Calculations on Y2Ir3Ge (space group R-3m) with DFT (r2SCAN) yield a CIELAB lightness L* of 81, a CIELAB red-green coordinate a* of -1, a b* of 5 and a C*ab of 5.
Calculations on Ga3NaTe5 (space group R32) with hybrid DFT (HSE06) yield a calculated smallest direct gap of 1.89 eV, a calculated band gap with SOC of 1.60 eV and a calculated spin-orbit-corrected direct band-gap energy of 1.65 eV.